Computed values

| Compound | Symmetry | Theory | Remark | Total energy with respect to the P63/mmc structure [meV atom⁻¹] |
|---|---|---|---|---|
| Ru3Nb | Pmm2 | MS0 | doubtful: it includes the strain energy of another functional's geometry | 65.66 |